Simulation summary

formula, system, functional, remark, ΔE_seg from a substitutional site in bulk CuAl2 (negative = attractive) [eV]
Mn replacing Cu at the coincident-site interface formed by Al-terminated θ-CuAl2(001) and Ta-terminated WC-type TaN(0001), "substituting on the most compressed Cu site, one solute atom per 1.08 nm², matched at 3:15 surface cells, rotated by 15°, TaN strained by 0.1% and -3.7%", r2SCAN, "not checked against measurements; an idealized interface, with no sites tried inside the TaN", 0.25
substitutional Ge on the Al sublattice at the (211) twin boundary in θ-CuAl2, "most open Al substitutional site, solute coverage 1/0.74 nm⁻²", r2SCAN, not checked against measurements, 0.03